an N vacancy with added H near the interface of Si3N4 on the polar faces of GaN (1.2 Å into the amorphous Si3N4 from interface 1, the Ga face, (0001), of GaN against Si3N4) was studied in HISS (remark: one site in one model; shallow levels aren't counted; the passivant doesn't stay bonded at the defect), where its stable charge state q at E_F = E_V (GaN) equals 2 e and its thermodynamically stable charge state at E_F = E_CBM in GaN equals 0.00 e.